Calculated properties

When Hf2GaC (P63/mmc) is calculated with r2SCAN meta-GGA, the formation energy is -0.86 eV/atom.
When In4S3 (Pnma) (temperature: 900, bands: hse06, carriers: holes, doping: 19) is calculated with phonons at Γ and the response to a field (r²SCAN), the static permittivity, as AMSET was given it is 32.6 and the polar phonon's effective energy is 14 meV.
When Li16Cu32GaGe3Si12 (I4mm) is calculated with r2SCAN meta-GGA, the volume is 11.8 Å³/atom.
We ran r²SCAN+rVV10 on a Sb3AsO6(010) slab (P-1) and found that its surface energy is 0.16 J/m2.
We ran r²SCAN+rVV10 on Mg4Ni4GeSb3 (P-43m) and found that its calculated band gap is 0.00 eV.
When nickel tungstate (NiWO4) (P-1) is calculated with r²SCAN+U, the shear modulus is 53 GPa and the Young's modulus is 140 GPa.
When garnet Li3Sm3Te2O12 is calculated with r²SCANh, the electronic permittivity is 3.46, the lowest optical vibration at Γ is 72 cm⁻¹ and the highest vibration at Γ, with the longitudinal shift is 750 cm⁻¹.
When GaSbHBr (P3m1) is calculated with r²SCAN with independent particles and HSE06's gap, at long wavelengths, the long-wave birefringence by independent particles is 0.552 and the long-wave refractive index by independent particles is 2.55.
When Zr2B2N (R-3m) is calculated with r2SCAN meta-GGA, the net magnetic moment is 0.00 μB/atom.
When CuPtO2 (Pmna) (temperature: 300, mass of: Pt, mass: 106.4) is calculated with Boltzmann equation in r²SCAN+U, with Pt's mass set to 106.4, the mean width of the phonons, as a share of their frequency, at 300 K by the Boltzmann equation in r2SCAN+U, with one element's mass changed is 0.58 %, the share of the lattice thermal conductivity that is tunnelling between modes at 300 K by the Boltzmann equation in r2SCAN+U, with one element's mass changed is 0.26 %, the share of the heat-carrying phonons' scattering that is by four-phonon collisions at 300 K by the Boltzmann equation in r2SCAN+U, with one element's mass changed is 13.6 % and the free path beyond which half of the heat is carried at 300 K by the Boltzmann equation in r2SCAN+U, with one element's mass changed is 161.4 nm.
When Ag2BeSiO4 (P1) is calculated with r2SCAN meta-GGA, the calculated band gap is 1.50 eV.
We ran r²SCAN+U on chromium(II,III) fluoride (Cr2F5) (C2/c) and found that its formation energy is -2.89 eV/atom.
When CdBe2Te3 (Cmc21) is calculated with r²SCAN+rVV10, the bulk modulus is 54 GPa.
When Sc4Ir8GaAl2Sn (P4/mmm) is calculated with isotropic Eliashberg theory in PBEsol, the superconducting temperature by isotropic Eliashberg theory is 0.0 K.
We ran r2SCAN meta-GGA on ordered ScTa0.1Nb0.9O4 (P2) and found that its shear modulus is 70 GPa and its Young's modulus is 186 GPa.
When Lu3HfN4 (Pm-3m) is calculated with GGA-PBEsol, the net magnetic moment is 0.00 μB/atom.
When CsPr2LuI2O12 (R-3) is calculated with r²SCAN0 (remark: 4f levels left out), the calculated band gap is 6.21 eV.
When MgBe3Se4 (P-43m) (temperature: 300) is calculated with Boltzmann equation in PET-MAD, on a structure that the potential relaxed and DFT didn't, the mean lattice thermal conductivity at 300 K by the Boltzmann equation in a learned potential is 30.82 W/(m K), the lattice thermal conductivity in its best direction at 300 K by the Boltzmann equation in a learned potential is 30.82 W/(m K), the lattice thermal conductivity in its worst direction at 300 K by the Boltzmann equation in a learned potential is 30.82 W/(m K), the ratio of the best direction's lattice thermal conductivity to the worst's at 300 K by the Boltzmann equation in a learned potential is 1.00, the mean lattice thermal conductivity with one isotope of each element at 300 K by the Boltzmann equation in a learned potential is 35.56 W/(m K) and the mean width of the phonons, as a share of their frequency, at 300 K by the Boltzmann equation in a learned potential is 0.58 %.
When an AlCrO3(0001) slab (R3c) is calculated with r²SCAN+U (remark: may be polar), the surface energy is 1.90 J/m2.
We ran r2SCAN meta-GGA on ordered Bi6W0.5Mo1.5TeO18 (P1) and found that its electronic permittivity is 5.97, its lowest optical vibration at Γ is 39 cm⁻¹ and its highest vibration at Γ, with the longitudinal shift is 952 cm⁻¹.
When TiVTc2 (P4/mmm) is calculated with anisotropic Eliashberg theory in r²SCAN, the superconducting temperature by anisotropic Eliashberg theory in r2SCAN, with any correction for spin-orbit coupling is 0.3 K.
When Ni4Be2Si (I4/mmm) is calculated with Meep, on r²SCAN, the wire-grid extinction ratio at 365 nm is 20.1 dB and the wire-grid transmittance at 365 nm is 64 %.
We ran r²SCAN+rVV10 on Au2SiTe3 (Cc) and found that its formation energy is -0.01 eV/atom.
We ran Boltzmann equation in PET-MAD, on a structure that the potential relaxed and DFT didn't on AgMgAuSnTe4 (I-4) (temperature: 300) and found that its mean width of the phonons, as a share of their frequency, at 300 K by the Boltzmann equation in a learned potential is 28.63 %.